{"formula": "monoclinic Sr2Sc2O5", "sg": "C2/m", "case": "pressurized to 5 GPa", "xc": "r²SCAN", "static dielectric constant": 14.5}